With DFT-PBEsol, we obtain for a 2-atom niobium cluster on the bare (110) surface of rutile TiO₂ (most favorable adsorption geometry found, cluster unreacted with the surface) (remark: the same calculation in r2SCAN+rVV10 missed its lab check; rests on an intact structure that is metastable against reacting with the surface; the program warned about an electronic state; its magnetic state differs between methods; depends on the slab's thickness) a mean adsorption energy per atom relative to free atoms (positive = exothermic) of 5.96 eV.

With r2SCAN+rVV10, we obtain for a 3-atom Co cluster on Ge(100)-(2×1), with one H on each dimer atom (lowest form found, including any reaction with the surface) (remark: this method missed its lab check; an atom lies within the surface; it reacts with the surface, and a lower structure may well be missing) a mean adsorption energy per atom relative to free atoms (positive = exothermic) of 3.41 eV.

With rev-vdW-DF2, we obtain for a 3-atom Nb cluster on Si(100)-(2×1), with one H on each dimer atom (lowest form found, including any reaction with the surface) (remark: the same calculation in r2SCAN+rVV10 missed its lab check; an atom lies within the surface; it reacts with the surface, and a lower structure may well be missing; the program warned about an electronic state) a mean adsorption energy per atom relative to free atoms (positive = exothermic) of 5.86 eV.